MgV2O5 [Cmcm] (double counting: following, kelvin: 600) was studied in r2SCAN+DMFT at 600 K, paramagnetic, where its paramagnet's largest lasting local moment along one axis by DMFT equals 1.01 μB and its largest instantaneous local moment along one axis by DMFT equals 1.57 μB.